Computed values

ZrO2 (Ccce), N substitutional on O, 25% N doping, -3.6% biaxial strain in the (110) plane by revPBE → net μ_spin per cell 0.976 μB, highest spin magnetic moment among all atomic sites 0.489 μB
body-centered tetragonal Li3BN2, neutral vacant Li site (8-fold site), 24-atom host supercell by DFT-PBEsol (remark: doubtful) → net μ_spin per cell 0.453 μB, highest spin magnetic moment among all atomic sites 0.082 μB
KO3Cl phase II (R3m), neutral Cl vacancy, 45-atom cell by DFT-PBEsol → net μ_spin per cell 1 μB, highest spin magnetic moment among all atomic sites 0.273 μB
ordered Ga0.5Al0.5As0.75Sb0.25 (R3m), neutral vacant Al site (next to 1 As and 3 Sb), 32-atom host supercell by PW91 (remark: doubtful) → net μ_spin per cell 0.001 μB, highest spin magnetic moment among all atomic sites 0.000 μB
LiC (Immm), Ga substitutional on C, doped at 1 in 16, biaxially strained by -1.5% in the (100) plane by DFT-PBE (remark: doubtful: the moment doesn't fit the electron count, so bands are partly filled on this k-mesh) → net μ_spin per cell 0.778 μB, highest spin magnetic moment among all atomic sites 0.116 μB
ordered Hf0.5Zr0.5GeO4 (I-4), neutral vacant Ge site (site 2 of 2), 24-atom host supercell by DFT (r2SCAN) → net μ_spin per cell 4 μB, highest spin magnetic moment among all atomic sites 0.668 μB
In3P2As (P3m1), neutral vacant As site, 24-atom host supercell by DFT-PBEsol (remark: doubtful: the moment doesn't fit the electron count, so bands are partly filled on this k-mesh) → net μ_spin per cell 0.555 μB, highest spin magnetic moment among all atomic sites 0.031 μB
ordered In0.5Al0.5N (I-42d), neutral vacant Al site, 32-atom host supercell by DFT-PBE → net μ_spin per cell 3 μB
GaAlO3, Zn substituting for Ga in a sheet, 1 in 7 by DFT-PBEsol → net μ_spin per cell 1 μB, highest spin magnetic moment among all atomic sites 0.113 μB
SnGe2SiO8 (C2/m), Cl substituting for O (next to 2 Ge and 1 Si), 12.5% Cl by DFT (r2SCAN) (remark: doubtful) → net μ_spin per cell 0.104 μB, highest spin magnetic moment among all atomic sites 0.041 μB
Zn3SSe2 (P6_3mc), I substitutional on Se (site 1 of 2), 25% I doping by DFT-PBEsol (remark: doubtful) → net μ_spin per cell 0.469 μB, highest spin magnetic moment among all atomic sites 0.120 μB
Al2GaIn3Sb6 (P-4m2), neutral vacant Al site, 24-atom host supercell by DFT-PBE (remark: doubtful) → net μ_spin per cell 0.288 μB, highest spin magnetic moment among all atomic sites 0.042 μB
Na3OCl (Pm-3m), Se substitutional on Cl, 1/8 substitution by DFT-PBE → net μ_spin per cell 1 μB, highest spin magnetic moment among all atomic sites 0.275 μB
WTe2, Sc substituting for W in a sheet, 1 in 12 by DFT-PBE (remark: doubtful) → net μ_spin per cell 0.500 μB, highest spin magnetic moment among all atomic sites 0.043 μB
ordered ScIn0.5Al0.5O3 (R3), neutral vacant Al site, 40-atom host supercell by DFT (LDA) → net μ_spin per cell 3 μB, highest spin magnetic moment among all atomic sites 0.453 μB
CrVMgO4 (Imma), neutral vacant Mg site, 28-atom host supercell by optB88-vdW → net μ_spin per cell 6 μB, highest spin magnetic moment among all atomic sites 2.667 μB
ordered Hf0.25Zr0.75O2 (Amm2), Lu substitutional on Zr (site 2 of 2), 1/6 substitution by DFT-PBE → net μ_spin per cell 0.941 μB, highest spin magnetic moment among all atomic sites 0.069 μB
cubic spinel Ga2ZnO4, Cu substitutional on Zn, 1/4 substitution by DFT-PBE → net μ_spin per cell 1 μB, highest spin magnetic moment among all atomic sites 0.613 μB
GeBi2Te4, Ti substituting for Bi (site 2 of 2) in a sheet, 1 in 8 by DFT-PBEsol (remark: doubtful) → net μ_spin per cell 1 μB
PbFCl-type GdOBr, Cl substitutional on Br, 1/8 substitution by DFT-PBE → net μ_spin per cell 56 μB, highest spin magnetic moment among all atomic sites 6.772 μB
ordered Ga0.5Al0.5N (Pmn2_1), C substitutional on N (next to 1 Al and 3 Ga), 1/16 substitution by DFT-PBEsol (remark: doubtful: the moment doesn't fit the electron count, so bands are partly filled on this k-mesh) → net μ_spin per cell 0.795 μB, highest spin magnetic moment among all atomic sites 0.181 μB
Cd2HgZnSe4 (P1), Cu substituting for Hg, 1 in 4 by DFT (r2SCAN) (remark: doubtful: the moment doesn't fit the electron count, so bands are partly filled on this k-mesh) → net μ_spin per cell 0.682 μB, highest spin magnetic moment among all atomic sites 0.228 μB
Ga5N2As3 (Cm), neutral vacant Ga site (next to 4 As), 30-atom host supercell by DFT-PBEsol (remark: doubtful) → net μ_spin per cell 0.052 μB, highest spin magnetic moment among all atomic sites 0.006 μB
PI3 (R-3), neutral F interstitial defect, 32-atom host supercell by r²SCAN+rVV10 → net μ_spin per cell 1 μB, highest spin magnetic moment among all atomic sites 0.162 μB